First-principles data

Within SevenNet-0 (machine-learned potential), AgY2Zr2 (I4/mmm) (remark: doubtful: it relaxed to a cell whose proportions differ from the given one's by over 8%; without LO-TO splitting) is found to have a top zone-centre optical mode of 131 cm^-1. cobalt monoboride (P-6m2) (on the lattice of RuB) was studied in optB88-vdW (remark: without LO-TO splitting), where its top zone-centre optical mode equals 332 cm^-1.